## CuInS2 (Pna21)
r²SCAN+SOC results
remark: The undoped crystal's own electrons and holes change the coefficient by 10 μV/K or more up to 10¹⁹ per cm³ at 600 K and up to 10²⁰ at 900 K, and the second set's often at heavier doping and lower temperature too. Those values, of which some even have their sign reversed, hang on the gap, and on giving electrons and holes the same relaxation time. r2SCAN usually makes a gap too narrow. HSE06 gives these bands a gap of 1.21 eV
relaxation-time-normalized electrical conductivity of the undoped crystal parallel to the c axis at 300 K: 0.0011 ×10¹⁸ per Ω m s
relaxation-time-normalized electrical conductivity of the undoped crystal parallel to the c axis at 600 K: 0.13 ×10¹⁸ per Ω m s
relaxation-time-normalized electrical conductivity of the undoped crystal parallel to the c axis at 900 K: 0.79 ×10¹⁸ per Ω m s